First-principles data

| Compound | Space group | Case | Theory | Remark | Result |
|---|---|---|---|---|---|
| BaAg2Sb2 | Cmme | Sr_{Ba} defect, 1 in 6 | DFT-r2SCAN | - | cell parameter a 6.792 Å; cell parameter along the b axis 6.797 Å; cell length c 11.76 Å; average bond length at the dopant site (16 nearest neighbors) 3.715 Å; per-atom volume change ΔV/V0 -0.670 % |
| Ag4Cu3 | I4mm | neutral O interstitial, 35-atom cell, Ag-rich | DFT-PBEsol | - | defect formation enthalpy ΔHf -0.25 eV |
| Ga6PAs4Sb | Pmm2 | - | PBEsol+D3(BJ) | - | calculated widest band gap in the vicinity of the Fermi level 0.382 eV; calculated HOMO-LUMO energy gap ΔEHL 0.382 eV |
| MnPdCo3Ni3 | Pm | - | PET-OMat-S (machine-learned potential) | - | isotropic aggregate VS 2.783 km s⁻¹; θD^el 408.6 K |
| Y2PTe | R-3m | As_{P} defect, 25% As | DFT-r2SCAN | - | density of electronic states g(E) within roughly 0.4 eV on either side of the Fermi level 0.347 states/eV per atom |
| Mg4HfZrFe2Rh8 | I4/mmm | - | SevenNet-l3i5 (machine-learned potential) | - | bulk modulus B0 144 GPa |
| Mg15PdC8 | F-43m | - | DFT (LDA) | - | largest local spin magnetic moment μ_spin 0.000 μ_B |
| Y6PAs5 | C2/m | Ba_{Y} defect (site 1 of 2), 1 in 18 | OFR2 | - | density of electronic states g(E) within roughly 0.4 eV on either side of the Fermi level 0.170 states/eV per atom |
| Ga4Al2N5P | Cm | - | DFT-r2SCAN | - | cell parameter a 12.13 Å; cell parameter along the b axis 3.269 Å; cell length c 7.765 Å |
| Rh2O3 (rhodium sesquioxide) | Pbcn | (100)-oriented surface, 14.5 Å film | DFT-PBEsol | - | ionization energy 4.67 eV |
| (001)-oriented Au6Ag5In surface | Immm | 6.1 Å film | DFT-PBEsol | - | calculated band gap 0.00 eV |
| Ba2LaRuO6 | R-3 | Br_{O} defect, 1 in 18 | DFT-r2SCAN | not the ground state | energy of substitution 2.41 eV |
| MgCoNi2N | P4/mmm | - | DFT-HSE06 | - | calculated band gap 0.00 eV |
| (11-20)-oriented NiAgCu3 surface | R3m | 5.2 Å film | DFT-PBEsol | - | WF 4.48 eV |
| MgGeP2 | P-4m2 | neutral P-on-Ge antisite, 32-atom cell, from the pure elements | DFT-HSE06 | doubtful: it includes the strain energy of another functional's geometry | defect formation enthalpy ΔHf 1.37 eV |
| Nb4ZnAlC2 | P-6m2 | W_{Nb} defect (site 1 of 2), 1 in 16 | DFT-PBEsol | - | density of electronic states g(E) within roughly 0.4 eV on either side of the Fermi level 0.442 states/eV per atom |
| SrPd2Ga | P63/mmc | (10-10) surface, 3.8 Å film | DFT-PBEsol | - | calculated band gap 0.00 eV |
| BaCuBiTe3 | P-1 | neutral Cu_{Bi} defect, 36-atom cell | DFT-PBEsol | - | calculated widest band gap in the vicinity of the Fermi level 0.838 eV; calculated HOMO-LUMO energy gap ΔEHL 0.000 eV |
| In3Al2N3P2 | Cm | Zn substituting for In (site 2 of 3), 1 in 9 | PET-OMat-S (machine-learned potential) | - | energy of substitution 0.09 eV |
| ordered Ge2.5Si2.5C | P1 | neutral Va_{C} defect (next to 1 Ge and 3 Si), 24-atom cell, from the pure elements | PET-MAD-S 1.6 (machine-learned potential) | doubtful: a label or description may not fit the structure that was computed | defect formation enthalpy ΔHf -0.33 eV |
| Ag2O3 (disilver trioxide) | Fdd2 | Bi_{Ag} defect, 1 in 12 | DFT-HSE06 | - | calculated widest band gap in the vicinity of the Fermi level 0.952 eV; calculated HOMO-LUMO energy gap ΔEHL 0.372 eV |
| YZnGeN3 | Cc | Ga_{Ge} defect, 1 in 6 | DFT-r2SCAN | - | cell parameter a 10.36 Å; cell parameter along the b axis 5.914 Å; cell length c 5.186 Å; average bond length at the dopant site (4 nearest neighbors) 1.941 Å; per-atom volume change ΔV/V0 0.156 % |
| FePd5Cu6 | Immm | (001) surface, 11.5 Å film | GAM | doubtful: it includes the strain energy of another functional's geometry | surface energy 1.19 J m⁻² |
| YCu3Se3 | R-3 | Ni_{Cu} defect, 1 in 12 | PET-OMat-S (machine-learned potential) | - | energy of substitution 0.43 eV |